Computed values

Compound & Space group & Functional & Theoretical density [g/cm3] & E_hull (compound itself excluded from the hull) [meV per atom] & Atomization energy per atom [eV/atom] \\
\hline
Sr2Al2SiO7 & P21 & DFT (r2SCAN) & 3.79 & -22 & 6.27 \\